[r2SCAN+rVV10] Wulff shape of antipolar orthorhombic (Pbca) HfO2, long axis a, with water at a chemical potential of -1.5 eV from a free molecule's energy at 0 K, built from the faces (001), (010), (011), (100), (201), (210), (211) (remark: not checked against measurements): area percentage of (211) facets = 44 %, area percentage of (100) facets = 7 %, area percentage of (001) facets = 4 %, area percentage of (011) facets = 11 %, area percentage of (201) facets = 12 %